Computed values

With r2SCAN, we obtain for Pd3Ag4 in C2/m a calculated bandgap of 0.00 eV.
With r²SCAN+U, we obtain for Cu9O2(PO4)4(OH)2 in P-1 an E_f of -1.57 eV/atom.